DFT results

aqueous-phase oxidation of SiH₂(SiH₃)-SiH₃ (a model cluster for silicon) by HO₂⁻ at the Si-Si bond, 6 further explicit waters, etchant at 1 mol/L, multistep oxidation by ωB97M-V/SMD//B3LYP-D4 (remark: this method missed its lab check) → Gibbs energy of the reactant complex relative to the separated reactants (25 °C) 31.3 kJ/mol, Gibbs energy of the first transition state relative to the separated reactants (Si-O forms, 25 °C) 34.1 kJ/mol, Gibbs energy of the intermediate relative to the separated reactants (with the bond whole, 25 °C) 22.5 kJ/mol, Gibbs energy of the second transition state relative to the separated reactants (Si-O forms, Si-Si breaks and O-O breaks, 25 °C) 58.1 kJ/mol, Gibbs energy of the product complex relative to the separated reactants (25 °C) -491.3 kJ/mol
the aqueous cleavage of the Si-C bond of Si(OH)3-CF3 (a cluster model of a low-k film, as made or after a plasma) by acid hydrolysis with H3O⁺, 3 further explicit waters, etchant at 1 mol/L, associative path by ωB97M-V/SMD//B3LYP-D4 (remark: this method missed its lab check; probably too high, as the hydronium must stay beside the bond) → Gibbs energy of the reactant complex relative to the separated reactants (25 °C) 31.2 kJ/mol, Gibbs energy of the first transition state relative to the separated reactants (Si-O forms and H transfer, 25 °C) 100.4 kJ/mol, Gibbs energy of the intermediate relative to the separated reactants (adduct, 25 °C) 85.7 kJ/mol, Gibbs energy of the second transition state relative to the separated reactants (Si-C breaks and 2 H transfers, 25 °C) 146.5 kJ/mol, Gibbs energy of the product complex relative to the separated reactants (25 °C) -70.6 kJ/mol
Zr–O bond cleavage in Zr(OH)F₂-OZr(OH)₃ (a cluster model of ZrO₂) by H₂O₂ in aqueous solution with the reagent's O–O bond left intact, 3 further explicit waters, etchant at 1 mol/L, a path on which the metal first binds the new group by ωB97M-V/SMD//B3LYP-D4 (remark: this method missed its lab check; includes the metal's uptake of water; the metal may hold too few waters; forms with a further bridge, which can be much lower, were left out) → Gibbs energy of the reactant complex relative to the separated reactants (25 °C) -80.8 kJ/mol, Gibbs energy of the first transition state relative to the separated reactants (Zr-O forms, 25 °C) -63.7 kJ/mol, Gibbs energy of the first intermediate relative to the separated reactants (with the bond whole and a new group other than water on the metal, 25 °C) -91.4 kJ/mol, Gibbs energy of the second intermediate relative to the separated reactants (with the bond whole and a new group other than water on the metal, 25 °C) -112.0 kJ/mol, Gibbs energy of the third transition state relative to the separated reactants (2 H transfers, 25 °C) -56.9 kJ/mol, Gibbs energy of the third intermediate relative to the separated reactants (with the bond whole and a new group other than water on the metal, 25 °C) -127.4 kJ/mol
aqueous cleavage of the Ge-O bond of GeH2(GeH3)-OH (a cluster model of germanium) by OH⁻, 3 further explicit waters, etchant at 1 mol/L, associative path by r2SCAN-D4/SMD//B3LYP-D4 (remark: this method missed its lab check) → Gibbs energy of the reactant complex relative to the separated reactants (25 °C) 8.2 kJ/mol, Gibbs energy of the first transition state relative to the separated reactants (Ge-O forms and H transfer, 25 °C) 33.8 kJ/mol, Gibbs energy of the intermediate relative to the separated reactants (adduct, 25 °C) 29.8 kJ/mol, Gibbs energy of the second transition state relative to the separated reactants (Ge-O breaks and H transfer, 25 °C) 34.9 kJ/mol, Gibbs energy of the product complex relative to the separated reactants (25 °C) 8.3 kJ/mol
Si–C acid hydrolysis by H₃O⁺(aq) in SiC or SiCO modeled as a Si(OH)₃-CH₂Si(OH)₃ cluster, 3 further explicit waters, etchant at 1 mol/L, dissociative path by LC-ωPBE-D3(BJ)/SMD//B3LYP-D4 (remark: this method missed its lab check; probably too high, as the hydronium must stay beside the bond) → Gibbs energy of the reactant complex relative to the separated reactants (25 °C) 32.8 kJ/mol, Gibbs energy of the first transition state relative to the separated reactants (H transfer, 25 °C) 164.6 kJ/mol, Gibbs energy of the first intermediate relative to the separated reactants (with the bond whole, 25 °C) 144.2 kJ/mol, Gibbs energy of the second transition state relative to the separated reactants (Si-C breaks and H transfer, 25 °C) 164.0 kJ/mol, Gibbs energy of the second intermediate relative to the separated reactants (with the bond broken and nothing in its place, 25 °C) 150.4 kJ/mol, Gibbs energy of the product complex relative to the separated reactants (25 °C) -43.2 kJ/mol
aqueous-phase scission of the aluminum–nitrogen bond in AlCl₂(H₂O)-NH₂ (a molecular model for AlN) by HCl, 3 further explicit waters, etchant at 1 mol/L, its parts already together, a path on which the metal first binds the new group by LC-ωPBE-D3(BJ)/SMD//B3LYP-D4 (remark: this method missed its lab check; includes the metal's uptake of water; the metal may hold too few waters) → Gibbs energy of the reactant complex relative to the separated reactants (25 °C) -44.1 kJ/mol, Gibbs energy of the first transition state relative to the separated reactants (Al-Cl forms, 25 °C) 0.7 kJ/mol, Gibbs energy of the intermediate relative to the separated reactants (with the bond whole and a new group other than water on the metal, 25 °C) -20.5 kJ/mol, Gibbs energy of the second transition state relative to the separated reactants (Al-N breaks and H transfer, 25 °C) 41.0 kJ/mol, Gibbs energy of the product complex relative to the separated reactants (25 °C) -25.0 kJ/mol
OH⁻-mediated In–P bond scission in the InP model cluster In(OH)₂(H₂O)-PH₂ in water, 1 further explicit water, etchant at 1 mol/L, hydrolysis by ωB97M-V/C-PCM//B3LYP-D4 (remark: this method missed its lab check; includes the metal's uptake of water; the metal may hold too few waters; with so few waters the separated reactants lie too high, so the etchant seems too reactive) → Gibbs energy of the reactant complex relative to the separated reactants (25 °C) -84.9 kJ/mol, Gibbs energy of the first transition state relative to the separated reactants (In-P breaks, 25 °C) 27.2 kJ/mol, Gibbs energy of the intermediate relative to the separated reactants (with the bond broken and no new group other than water on the metal, 25 °C) 17.7 kJ/mol, Gibbs energy of the second transition state relative to the separated reactants (H transfer, 25 °C) 20.2 kJ/mol, Gibbs energy of the product complex relative to the separated reactants (25 °C) -50.9 kJ/mol
Sn–O bond cleavage in Sn(CH₃)(OH)₂-OSn(OH)₂CH₃ (tin-oxo photoresist cluster model) by HF in aqueous solution, 3 further explicit waters, etchant at 1 mol/L, a path on which the metal first binds the new group by LC-ωPBE-D3(BJ)/SMD//B3LYP-D4 (remark: this method missed its lab check; includes the metal's uptake of water; the metal may hold too few waters; forms with a further bridge, which can be much lower, were left out) → Gibbs energy of the reactant complex relative to the separated reactants (25 °C) -20.1 kJ/mol, Gibbs energy of the intermediate relative to the separated reactants (with the bond whole and a new group other than water on the metal, 25 °C) -48.1 kJ/mol, Gibbs energy of the second transition state relative to the separated reactants (Sn-O breaks, 25 °C) -21.9 kJ/mol, Gibbs energy of the product complex relative to the separated reactants (25 °C) -33.3 kJ/mol